Computed values

HSE06 hybrid DFT run on Rb3Tm3NpS8 (space group R-3m) (remark: 4f levels left out) finished: calculated Eg = 2.9 eV
r²SCAN shifted to the HSE06 gap run on Cs2TiOF4 (space group #63) finished: direct absorption onset at α = 1 μm⁻¹ = 6.61 eV, calculated energy difference ΔE (absorption onset minus band gap) = 0.08 eV, direct absorption onset at α = 10 μm⁻¹ = 7.59 eV, 589 nm absorption coefficient due to k-conserving transitions = 0.00 per μm, ideal PCE at 0.5 μm absorber thickness (direct transitions only) = 0.0 %
r²SCAN+rVV10 run on NaBaScCl6 (space group #163) finished: m* of holes parallel to the (001) plane = 14 m₀, c-axis hole effective mass = 5.2 m₀
r2SCAN meta-GGA run on Sr2NiAsN (space group P4/mmm) finished: interband part of Im ε(ω) at a photon energy of 3 eV = 6.2, interband part of Im ε(ω) at a photon energy of 5 eV = 6.6
r²SCAN+rVV10 run on BeZrTe (space group #65) finished: ρλ figure of merit along the worst transport axis = 207 ×10⁻¹⁶ Ω m²
r2SCAN meta-GGA run on Zr3Fe2Ir (space group #123) finished: Zr 4d electron count per atom (filled states) = 3.1, mean energy of the filled zirconium 4d states measured from the Fermi level = -2.44 eV, Fe 3d electron count per atom (filled states) = 6.9, mean energy of the filled iron 3d states measured from the Fermi level = -1.68 eV, Ir 5d electron count per atom (filled states) = 8.0, mean energy of the filled iridium 5d states measured from the Fermi level = -3.44 eV
r2SCAN meta-GGA run on LuFe5P3 (space group Pnma) finished: DOS at EF = 0.46 per eV per atom
r2SCAN meta-GGA run on Pd2AgGa6 (space group #12) (remark: metallic, and in good metals electrons carry most of the heat) finished: Pugh's ductility index (B/G) = 3.22, longitudinal wave speed cL = 3.77 km s⁻¹, transverse sound velocity = 1.77 km s⁻¹, average acoustic velocity = 1.99 km s⁻¹, Debye temperature = 231 K, theoretical minimum κL = 0.62 W/(m K)
r2SCAN meta-GGA run on MgCrTeO6 (space group P-31c) finished: unsigned on-site spin magnetic moment (Cr, w/ SOC) = 1.99 μ_B, total spin magnetic moment with spin-orbit coupling = 2.00 μB per formula unit
r2SCAN meta-GGA run on Cs2LiCrH6 (space group #164) finished: Cs 5p electron count per atom (filled states) = 6.0, occupied Cs 5p band centre relative to the VBM = -7.73 eV, Cr 3d electron count per atom (filled states) = 4.9, occupied Cr 3d band centre relative to the VBM = -0.69 eV, H 1s electron count per atom (filled states) = 1.4, occupied H 1s band centre relative to the VBM = -1.61 eV
r2SCAN meta-GGA run on MnZn (space group #129) finished: magnetization M = 0.0 μB per atom
r2SCAN meta-GGA run on BaCoC (space group #62) finished: formation energy = 0.0 eV atom⁻¹